DFT results

Task: estimate the PBEsol result for the band of the twist of SiH2 bonded to two O (one mode per cell) at the reacting site after the step O-SiH2I* + H2O → O-SiH2(OH)* + HI (earlier: SiH2I2 binds at O-H and loses I as HI) on α-cristobalite SiO2(101) surface with 4.9 single silanol groups per nm² (lateral cell size 1.6 nm²) (remark: not checked against measurements; the product may have lower forms; rough, from few k-points).
Answer: infrared intensity (per cell, summed over both in-plane directions) 22 km/mol

Q: What does ωB97M-V/SMD//B3LYP-D4 give for the aqueous cleavage of the Si-O bond of Si(OH)3-OSi(OH)3 (a cluster model of SiO2) by OH⁻ (3 further explicit waters, etchant at 1 mol/L, associative path) (remark: this method missed its lab check; the change with temperature is unreliable)?
A: The Gibbs energy barrier at 80 °C (largest rise from the reactants or any minimum reached first) is 44.3 kJ/mol and the log10 of the Eyring rate per bond in s⁻¹ (80 °C, 1 mol/L of etchant) is 6.3.

Task: estimate the rev-vdW-DF2 result for the H-transfer step from adsorbed SiHBr3 to the W(110) surface, SiHBr3* → SiBr3* + H* (remark: not checked against measurements).
Answer: reaction energy (each species adsorbed separately) -2.16 eV

Task: estimate the LAK ΔSCF on r2SCAN geometries result for an O atom (neighbours Ga at 1.86 Å (which has 4 O), Zn at 1.99 Å (4 O), In at 2.20 Å (6 O), In at 2.22 Å (5 O); 3.96 Å from the defect) at an O vacancy holding one H (charge +1; as H on metal; the missing O was bonded to 3 In and 1 Zn; nearest metals In at 2.0 Å, In at 2.2 Å, Zn at 2.2 Å, In at 2.7 Å and In at 3.5 Å) in amorphous indium gallium zinc oxide with an atomic ratio of In:Ga:Zn = 5:1:3 (remark: not checked against measurements; a learned potential made the glass; without the cell's charged background, about 0.2 eV higher per unit of positive charge).
Answer: core-level O 1s binding-energy shift (relative to its element's mean in the defect-free film) 0.57 eV